Computed values

CaCoP (P4/nmm) | r2SCAN+rVV10 | states at the Fermi level per eV per atom of its element (Ca 3d): 0.30 | states at the Fermi level per eV per atom of its element (Co 3d): 0.66 | states at the Fermi level per eV per atom of its element (P 3p): 0.27
Zr2AuAl (#47) | r²SCAN | states at the Fermi level per eV per atom of its element (Zr 4d): 1.03 | states at the Fermi level per eV per atom of its element (Au 5d): 0.14 | states at the Fermi level per eV per atom of its element (Al 3p): 0.28